DFT results

Ga3CuHf3 (space group C2/m), Ta at the Hf position (9-fold site), Ta doping level: 16.7% by DFT-HSE06 => electronic DOS in a window of about ±0.4 eV centered on the Fermi energy 0.399 states/eV per atom